Computed values

Task: estimate the HSE06 ΔSCF on r2SCAN+rVV10 geometries result for a C atom (bonded to 3 H and N; one of 4 alike) of intact adsorbed Hf(NEtMe)4 on a-Al2O3 (7.2 OH/nm²) (adsorbate coverage of 0.45 per nm²) (remark: its lab check passed, but had no case like this; one small patch, and a learned potential made the glass; the surface is metastable, as it has a lower form; at best metastable, as a reacted form is lower).
Answer: C 1s core ionization energy (relative to the vacuum level of the surface with no adsorbate, calibrated using one experimental peak) 290.61 eV

Task: estimate the harmonic transition-state theory on RPBE//rev-vdW-DF2 result for the reaction Ir(EtCp)(cod)* → Ir(cyclo[CCH2CH2CHCHCH2CH2CH])(EtCp)* + H* on Ir(111) precovered with 5.6 CO per nm² (1.61 nm² cell, cod: 1,5-cyclooctadiene) (remark: the barrier may be too high, as the path starts above the reactants' lowest state; may be too fast, as any rise to the separated fragments isn't counted; the reactant is unbound in this method, so this means little).
Answer: lg(k_fwd/s⁻¹) at 200 °C -8.2, lg(k_fwd/s⁻¹) at 300 °C -4.6 and lg(k_fwd/s⁻¹) at 400 °C -2.0

Q: What does PBEsol ΔSCF on HSE06 geometries give for an O atom (bonded to 3 Al at 1.79 to 1.80 Å; 2.0 Å from the defect's centre; 3.0 Å into the amorphous Al2O3 from the interface at the Si face (0001) of 4H-SiC) at interstitial H (charge -1; 2.9 Å into the amorphous Al2O3 from the interface at the Si face (0001) of 4H-SiC) in a stack of heterostructure of Al2O3 on 4H-SiC with (0001) substrate orientation (remark: atoms' shifts narrowly missed their lab check; one small model of the interface; includes a wider rearrangement of the stack)?
A: The O 1s binding energy shift with respect to the same atom without the defect is -1.52 eV, the initial-state contribution to the O 1s core-level shift relative to the same atom without the defect is -1.74 eV and the final-state relaxation contribution to the O 1s BE shift vs. the same atom with no defect is 0.22 eV.

Task: estimate the r2SCAN+rVV10 result for one H2O molecule in amorphous GeS2 (at one cell's bottleneck, in a ring of 9 Ge and 9 S atoms, centred 2.72 Å from the nearest atom of the undisturbed glass, closest contact H to S 2.31 Å) (remark: a learned potential made the glass; a lower path may be missing).
Answer: jump length across the barrier 3.5 Å, maximum displacement of any glass atom between the initial and final states of the hop 0.4 Å, hopping barrier for that one jump from its shallower minimum, using coarser settings 0.10 eV and ETS − E(deeper site) for that single hop at coarser settings 0.24 eV

Task: estimate the r2SCAN with HSE06 band edges result for a Sr atom occupying an In lattice site in w-InN (at chemical potentials of -2.06 eV (Sr) and 0 eV (In) with respect to the elemental reference phases) (remark: an unsure finite-size correction; not checked against measurements).
Answer: defect formation energy at the valence band maximum (q = 0) 2.82 eV, defect formation energy at the valence band maximum (q = -1) 3.38 eV and formation energy with the Fermi level at midgap 2.82 eV

Q: What does rev-vdW-DF2 give for an adsorbed Fe monomer on TiN(111) with a full NH overlayer that continues the N sublattice (remark: the same calculation in r2SCAN+rVV10 missed its lab check on barriers; an idealized termination)?
A: The lowest hopping diffusion barrier is 1.215 eV.

Q: What does RPBE give for Al diffusion along the Σ13 (431)[-111] symmetric tilt grain boundary in fcc Cu (remark: the same calculation in r2SCAN missed its lab check)?
A: The activation energy Q for diffusion parallel to [-111], incl. any defect formation is 1.19 eV and the activation energy Q for diffusion parallel to [2-57], incl. any defect formation is 1.27 eV.

Q: What does ωB97M-V/SMD//B3LYP-D4 give for Ge-Si bond oxidation by H2O2(aq) (SiGe under native oxide, cluster model Ge(OSiH3)2(SiH3)-SiH3) (3 additional explicit water molecules, 1 M etchant, stepwise oxidation) (remark: this method missed its lab check; ωB97M-V's barriers for Ge and SiGe are far above those from measured etch rates)?
A: The gas-phase electronic term ΔE‡_gas of the Gibbs energy of activation at 25 °C is 14.1 kJ mol⁻¹, the contribution of implicit solvation to the free energy of activation at 25 °C is 15.6 kJ mol⁻¹, the ΔZPVE term in ΔG‡ (25 °C) is 0.8 kJ mol⁻¹, the thermal enthalpy contribution to the Gibbs free energy of activation at 25 °C is -1.1 kJ mol⁻¹ and the −TΔS‡ at 25 °C is 55.4 kJ mol⁻¹.

Q: What does HSE06 give for a Ga dangling bond (backed by three N) with added H near the interface of Si3N4 on the polar faces of GaN (0.6 Å into the GaN from interface 1, the Ga face, (0001), of GaN against Si3N4) (remark: one site in one model; the defect moves or rebonds away from this site; a lower structure may be missing; not checked against measurements)?
A: The binding energy of H (positive for bound) referenced to the H interstitial 4.9 Å deep in GaN, EF at the conduction-band minimum of GaN is 1.99 eV.

Task: estimate the LAK on r2SCAN geometries result for an O atom (bonded to 2 Ga and 1 Zn; 3.57 Å from the defect) at interstitial H (charge -1; as H on metal; nearest metals Zn at 1.6 Å, Zn at 1.8 Å, Zn at 2.6 Å, Ga at 2.9 Å and Ga at 3.4 Å) in amorphous phase of In-Ga-Zn-O with 1:3:6 cation stoichiometry (remark: such values missed their lab check; a learned potential made the glass; usually not the lowest form at this charge; includes a lasting rearrangement of the glass).
Answer: ¹⁷O quadrupole coupling constant (C_Q) 5.13 MHz

Task: estimate the r2SCAN result for an O atom (bonded to 2 In and 2 Zn; to 2 In and 1 Zn without the defect; 3.90 Å from the defect) at an O vacancy holding two H (charge 0; as two H on metals; the missing O was bonded to 2 In and 1 Zn; nearest metals Zn at 1.8 Å, In at 1.9 Å, In at 2.4 Å, In at 3.1 Å and Zn at 3.6 Å) in a-InZnO (In:Zn = 1:2) (remark: not checked against measurements; a learned potential made the glass; with the core hole its sign may differ).
Answer: initial-state O 1s binding energy relative to the average for oxygen in the defect-free film -0.20 eV and initial-state O 1s core-level shift (CLS) from the same atom's binding energy in the pristine structure 0.28 eV

Task: estimate the transition-state theory with Eckart tunneling on PW6B95-D3(BJ)//ωB97X-D3(BJ) result for the homogeneous gas reaction in which Pt(CH2CHCH2)2 and BH3 swap ligands to yield PtH(CH2CHCH2) and BH2CH2CHCH2 (remark: not checked against measurements).
Answer: log₁₀ of the rate coefficient in cm³ molecule⁻¹ s⁻¹ at 100 °C in the high-pressure limit -17.8, log₁₀ of the rate coefficient in cm³ molecule⁻¹ s⁻¹ at 200 °C in the high-pressure limit -15.4, log₁₀ of the rate coefficient in cm³ molecule⁻¹ s⁻¹ at 300 °C in the high-pressure limit -14.1 and log₁₀ of the rate coefficient in cm³ molecule⁻¹ s⁻¹ at 400 °C in the high-pressure limit -13.6